Compound  Space group  System  Method  Remark  EA [eV]
GeHfO3  -  two-dimensional structure  optB88-vdW  -  2.57
KYC4  C2/m  (010) surface, 9.7 Å film  DFT (PBE)  -  3.04
HfO2  -  (101) film, about 9 Å thick, with Se for the outermost O  DFT (PBEsol)  -  4.52
GeSi2(100) surface  I-4m2, #119  7.9 Å film, hydrogen-capped  rev-vdW-DF2  -  3.62
fluorite-type barium chloride(110) surface  -  7.7 Å film  DFT (PBE)  -  1.42
MoSeTe  P63mc  sheet, 3 layers  r2SCAN meta-GGA  doubtful  3.43
GeS2 (germanium(IV) sulfide)  P42/nmc, #137  two-dimensional structure, 2 layers  PBE+D3(BJ)  -  4.38
Al2TeSe  R3m  sheet, 2 layers  r2SCAN+D3(BJ)  doubtful  3.91
SnSiO4  P-421m  (100) surface, 8.9 Å film  DFT-LDA  -  6.02
3C-SiC  F-43m  (110) surface, 13.9 Å film, hydrogen-capped  vdW-DF  -  3.37
monoclinic sodium hydroxide(010) surface  -  10.1 Å film  HSE06@PBE  -  1.31
WMo2S6  Cm  sheet, 1 layer  PBE+D3(BJ)  -  4.06
BSbO4(110) surface  I41/amd, #141  8.9 Å film  DFT (PBEsol)  -  6.58
Ga6Te3Se2S  -  sheet  DFT (PBE)  doubtful  4.02
ordered Ge0.5Si0.5O2(100) surface  Pmn21, #31  5.5 Å film  PBE+D3(BJ)  -  4.91
Al5PAs3Sb(010) surface  Cm, #8  4.1 Å film  HSE06@PBE  -  3.44